DFT-r2SCAN gives the neutral point defect v_{Te} (site 2 of 6) in HfZrPtTe6 [P3m1] (36-atom supercell, referenced to the pure elements) (remark: doubtful: it includes the strain energy of another functional's geometry) a formation energy E_f of 3.4 eV. TM predicts that a neutral In vacancy (site 3 of 6) in In2AsSb [Pm] (24-atom cell, from the pure elements) (remark: doubtful: it includes the strain energy of another functional's geometry) has a formation energy E_f of 2.3 eV. DFT (LDA) predicts that the neutral point defect P_{In} (site 2 of 2) in In4Ga2P3Sb3 [C2] (24-atom supercell, referenced to the pure elements) (remark: doubtful: it includes the strain energy of another functional's geometry) has a formation energy E_f of 1.9 eV. PET-OMat-S (machine-learned potential) predicts that the neutral point defect v_{Se} (next to 4 Zn) in Hg3Zn5S5Se3 [P3m1] (48-atom supercell, referenced to the pure elements) has a formation energy E_f of 3.4 eV. DFT-PBEsol gives the neutral point defect Pt_{Ta} in TiTaCo4Pt2 [Pmm2] (32-atom supercell, referenced to the pure elements) a formation energy E_f of 2.4 eV. DFT-HSE06 predicts that the neutral point defect Al_{As} (site 1 of 5) in Ga3Al3NAs5 [Pm] (24-atom supercell, referenced to the pure elements) (remark: doubtful: it includes the strain energy of another functional's geometry) has a formation energy E_f of 3.5 eV. DFT-r2SCAN predicts that a neutral Pd vacancy (site 2 of 4) in Pd7In3 [C2/m] (30-atom cell, Pd-rich) has a formation energy E_f of 1.1 eV. DFT (LDA) predicts that the neutral point defect F_{i} in Pt3SnSeS7 [Cm] (24-atom supercell, referenced to the pure elements) (remark: doubtful: it includes the strain energy of another functional's geometry) has a formation energy E_f of -1.2 eV. DFT-PBEsol gives a neutral P-on-B antisite in wurtzite BP [P63mc] (36-atom cell, B-rich) a formation energy E_f of 4.4 eV. MACE-MPA-0 (machine-learned potential) predicts that the neutral point defect Ar_{i} in SrZnB2O5 [C2] (27-atom supercell, referenced to the pure elements) has a formation energy E_f of 2.3 eV. DFT-HSE06 predicts that the neutral point defect v_{Ga} (next to 4 Sb) in Ga7P3As2Sb2 [Cm] (42-atom supercell, referenced to the pure elements) (remark: doubtful: it includes the strain energy of another functional's geometry) has a formation energy E_f of 1.0 eV. DFT (LDA) predicts that the neutral point defect v_{Mo} (next to 6 Se) in WMo3Se7Te [Pm] (24-atom supercell, referenced to the pure elements) (remark: doubtful: it includes the strain energy of another functional's geometry) has a formation energy E_f of 5.1 eV.